K2SrZn2S4 (space group C2/m) was studied in r2SCAN+D3(BJ)-ATM, where its m$_{h}$* (harmonic average over directions) equals 0.927 mₑ.